First-principles data

Formula  System  Method  Remark  Thermochemical threshold energy at 0 K [eV]
gas-phase dissociative ionization e⁻ + AlMe2(vinyl) → AlMe(vinyl)⁺ + CH3 + 2 e⁻  -  ωB97M-V//ωB97X-D3(BJ)  not checked against measurements  9.72
gas-phase reaction e + HSCH2CH2SH → CH2CH2SH⁺ + SH⁻ + e (ion-pair formation, rearranged cation)  parent molecule: 1,2-ethanedithiol  ωB97M-V//ωB97X-D3(BJ)  not checked against measurements  7.52
process HfS(g) + e⁻ → Hf(g) + S⁺(g) + 2e⁻  -  PBE0-D3(BJ)//ωB97X-D3(BJ)  not checked against measurements; includes a large, rough spin-orbit shift; an atom's spin-orbit lowering may be too small  16.34
gas-phase dissociative ionization e⁻ + SiH3(tBu) → SiH3⁺ + tBu + 2 e⁻  -  r²SCAN-D4//ωB97X-D3(BJ)  not checked against measurements  11.28